Within RPBE, diffusion of the pair of substitutional Si and a vacancy on Cu sites along the (211) twin boundary in θ-CuAl2 (remark: not checked against measurements; a path might leave an antisite behind; a lower path may exist) is found to have a migration barrier along [011̄] of 1.38 eV, a migration barrier in the plane, perpendicular to [011̄] of 1.38 eV, an excess migration barrier over bulk for the easiest direction of 0.49 eV and a migration barrier in the easiest direction minus the bulk's, plus the segregation energy of 0.05 eV. Within ωB97X-D3(BJ), the transition state of the gas-phase protolysis Ir(Me-amd)(CO)2 + HCl → IrCl(CO)2 + HMe-amd (singlet path; HMe-amd: N,N'-dimethylacetamidine, Me-amd: N,N'-dimethylacetamidinate) is found to have an interatomic distance R(H-N) of the incipient bond of 1.12 Å and a Mayer bond order of the developing hydrogen–nitrogen bond of 0.63. Within rev-vdW-DF2//r²SCAN+rVV10, the reaction O-H* + O-AlMe(OiPr)* → (O)2Al(OiPr)* + CH4 (later ligand exchange; following O-H* + AlMe2(OiPr) → O-AlMe(OiPr)* + CH4; the grafted Al is bonded to one O and one OH of the surface) on α-cristobalite SiO2(101) with 4.9 single silanols per nm² (1.63 nm² cell) (remark: r2SCAN+rVV10 missed its lab check on barriers) is found to have an activation energy Ea of 0.82 eV and a reverse energy barrier from the product state before desorption of 1.48 eV. the reaction H2* + Br* → HBr* + H* on Si-terminated ZrSi2(021) (axes c < a < b) was studied in harmonic transition-state theory on RPBE//rev-vdW-DF2, where its log10 of the forward rate constant in s⁻¹ at 200 °C, per site at unit coverages equals -0.2, its log10 of the forward rate constant in s⁻¹ at 300 °C, per site at unit coverages equals 2.1, its log10 of the forward rate constant in s⁻¹ at 400 °C, per site at unit coverages equals 3.7 and its log10 of the reverse reaction rate per site in s⁻¹ at unit coverages and 300 °C equals 9.8. A Zn atom (neighbours O at 1.88, 1.90 and 1.92 Å; nearest metal Ga at 3.08 Å; 2.07 Å from the defect) at an O vacancy with one H 2.1 Å away (charge 0; as H on metal; the missing O was bonded to 1 Ga and 3 Zn; the metals nearest to the vacant site are Ga at 1.7 Å, Zn at 2.1 Å, Zn at 2.4 Å, Zn at 2.4 Å and Zn at 3.3 Å) in gallium zinc oxide (amorphous, 1 Ga per 2 Zn) was studied in LAK on r²SCAN geometries (remark: not checked against measurements; a learned potential made the glass; it may ionize in a larger cell; the isotropic part lacks core polarization; this form is never the stable one in HSE06), where its ⁶⁷Zn Fermi contact coupling constant equals 1.7 MHz, its smallest-magnitude principal value of the ⁶⁷Zn hyperfine tensor equals 0.0 MHz, its ⁶⁷Zn hyperfine principal value (intermediate in magnitude) equals -1.8 MHz and its ⁶⁷Zn HFC tensor principal value of greatest magnitude equals 7.0 MHz. Within r²SCAN, Y on Al's site in Ta2AlC (P63/mmc) is found to have an atomic magnetic moment of yttrium of 0 μB, a V_rel of 12.3 Å^3, a closest Y-Ta contact of 2.94 Å and a closest Y-Al contact of 3.08 Å. Within PBEsol on r²SCAN+rVV10 geometries, an m-HfO₂ (001) slab in vacuum (P21/c, 6 cation layers) (2×1 cell, bare, 2 Sc on Hf sites and 1 O vacancy per 53 Å² cell, dopants in the outermost cation layer) (remark: not checked against measurements) is found to have a scandium dissolution energy (bixbyite Sc₂O₃ in, monoclinic HfO₂ out) of -0.187 eV per Sc and a vacuum-level offset of the doped film minus that of the undoped film (dopant-side face relative to the opposite face) of -0.27 eV. Within LAK on r²SCAN geometries, an In atom (neighbours O at 2.14, 2.15, 2.21, 2.21, 2.30 and 2.40 Å; nearest metal Ga at 3.14 Å; 4.56 Å from the defect) at an O vacancy holding one H (charge 0; as H on metal; the missing O was bonded to 2 Ga and 1 Zn; nearest metals Zn at 1.8 Å, Ga at 2.0 Å, Ga at 2.8 Å, Ga at 3.7 Å and Ga at 4.0 Å) in amorphous InGaZnO₄ with a low mass density of 5.24 g cm⁻³ (remark: not checked against measurements; a learned potential made the glass; the isotropic part lacks core polarization; this form is never the stable one in HSE06) is found to have a ¹¹⁵In isotropic hyperfine coupling constant of 86.0 MHz, a principal ¹¹⁵In hyperfine coupling constant of least magnitude of 83.0 MHz, a ¹¹⁵In A-tensor principal value (middle by absolute value) of 83.0 MHz and a ¹¹⁵In hyperfine interaction along the principal axis of strongest coupling of 91.0 MHz. Iridium replacing silicon in β-N₄Si₃ (charge 0, spin 1/2, about Cs symmetry, nucleus: N with 2 Si at 1.69 to 1.71 Å and 1 Ir at 1.97 Å, 1.97 Å from the atom with the most spin, mean of 2 alike) was studied in DD-PBE0 on HSE06 geometries, where its ¹⁴N Fermi contact hyperfine constant equals 4.72 MHz, its nitrogen-14 anisotropic hyperfine parameter (A∥ − a)/2 equals 5.10 MHz, its ¹⁴N quadrupole coupling constant e²qQ/h equals -2.72 MHz and its net unpaired spin inside the atomic Voronoi polyhedron equals 0.093 electrons. Within HSE06 on r²SCAN geometries, an O atom (bonded to 2 In and 2 Zn; 2.75 Å from the defect) at an O vacancy holding two H (charge +2; as one H on metal and a hydroxyl; the missing O was bonded to 3 In and 1 Zn; nearest metals In at 2.1 Å, In at 2.1 Å, In at 2.6 Å, Zn at 2.9 Å and In at 3.2 Å) in amorphous In-Zn oxide (In:Zn = 2:1) (remark: such values missed their lab check; a learned potential made the glass) is found to have a ¹⁷O quadrupole coupling C_Q (eQV_zz/h) of -2.32 MHz. antipolar orthorhombic (Pbca) Hf0.75Zr0.25O2 with Al on 12.5% of the cation sites and compensating vacancies on 3.12% of the O sites (stress-free, one quasi-random Hf21Zr7Al4O62 cell) was studied in r²SCAN+rVV10, where its crystal volume per cation-sublattice site equals 32.66 Å^3. an extra N atom in amorphous W2C (in one cell, at the highest saddle of the easiest endless path, with nearby atoms W 1.88, W 1.96, W 2.15, W 2.16 Å away, without zero-point energy) was studied in PBEsol on rescaled r²SCAN geometries (remark: not checked against measurements; a most stable site has a host atom moved to another place, and a lower one may have been missed; the chain of hops may not join up in DFT; for H in metallic glasses such barriers are mostly above the measured ones; a learned potential made the glass), where its activation energy for diffusion equals 2.11 eV.